formula & space group & functional & colour parameter L* & redness (a*) & CIELAB yellow-blue coordinate b* & chroma C* \\
\hline
ZnAlF₆ & R3̄ & DFT-r2SCAN & 32 & 11 & 39 & 41 \\
HoAgPb & P63mc & DFT-r2SCAN & 79 & 0.00 & 5 & 5 \\
CaSc2Ru & P4/mmm & DFT-r2SCAN & 73 & 2 & 5 & 6 \\
Pd2Pt2Cu3 & C2/m & DFT-r2SCAN & 85 & 0.00 & 4 & 4 \\
SrCdGa₃ & I4̄m2 & DFT-r2SCAN & 82 & 1 & 2 & 2 \\
ScZr4N4 & I4/m & DFT-r2SCAN & 85 & -4 & 10 & 10 \\
YAu₅ & P6̄2m & DFT-r2SCAN & 77 & 0.00 & 14 & 14 \\
La2HfZrP4 & P2/m & DFT-r2SCAN & 66 & -6 & -2 & 6 \\
La₂Pd₄AlGe₃ & P4̄m2 & DFT-r2SCAN & 76 & -1 & 9 & 9 \\
Y2Pd21Si6 & Fm-3m & DFT-r2SCAN & 79 & 2 & 7 & 7 \\
Ti6IrGa & Pm-3 & DFT-r2SCAN & 81 & -2 & 7 & 7 \\
Sc₂Pd₉Ag & P4/mmm & DFT-r2SCAN & 80 & -5 & -6 & 8 \\
Pd₅Cd & Cmmm & DFT-r2SCAN & 85 & 0.00 & 5 & 5 \\
SrZnBi₂ & I4/mmm & r²SCAN+rVV10 & 71 & -2 & -12 & 13 \\
CoPd₃In₂Se₆ & P3̄m1 & DFT-r2SCAN & 76 & 3 & 2 & 3 \\
Rh₂MnIn & P4/mmm & DFT-r2SCAN & 77 & -1 & 8 & 8 \\
ScMg₂Cu₉ & R3̄m & DFT-r2SCAN & 85 & 1 & 5 & 5 \\
Co6NiRh & P-6m2 & DFT-r2SCAN & 87 & -2 & 1 & 2 \\
Cu4Au5Al & P4/mmm & DFT-r2SCAN & 88 & 2 & 14 & 14 \\
Ba2Zn4InGa3 & P-4m2 & DFT-r2SCAN & 78 & 1 & -1 & 2 \\
Ti₄MoPd & P4/mmm & DFT-r2SCAN & 82 & 0.00 & 6 & 6 \\
TaNbMn & I4mm & DFT-r2SCAN & 83 & -1 & 0.00 & 1 \\
Ga5Ge & Cmmm & DFT-r2SCAN & 96 & 0.00 & -1 & 1 \\
SrAuZn₂Sn & I4mm & DFT-r2SCAN & 82 & -4 & 4 & 6 \\
V₂Rh₆Ir & C2/m & DFT-r2SCAN & 89 & 0.00 & 0.00 & 0.00 \\
Li₄MgPt₂Al & P4̄m2 & DFT-r2SCAN & 90 & -3 & 13 & 13 \\
Hf₃ZrBN₃ & Pm3̄m & DFT-r2SCAN & 74 & 4 & 14 & 15 \\
MAB phase Mo2AlB2 & Cmmm & DFT-r2SCAN & 72 & 1 & -10 & 10 \\
Ni₃Ir & P6₃/mmc & DFT-r2SCAN & 85 & 0.00 & 0.00 & 0.00 \\
Ca8Pd2Bi & C2/m & DFT-r2SCAN & 75 & 7 & 7 & 9 \\
ScIrIn & P6̄2m & DFT-r2SCAN & 73 & 2 & -4 & 4 \\
Pd₈SbAs₂ & C2/m & DFT-r2SCAN & 78 & 1 & 9 & 9 \\